Calculated properties

According to rev-vdW-DF2, NbW<sub>2</sub>S<sub>6</sub> in Cm, monoclinic (remark: doubtful: it includes the strain energy of another functional's geometry) has an enthalpy of formation of -1.06 eV atom⁻¹.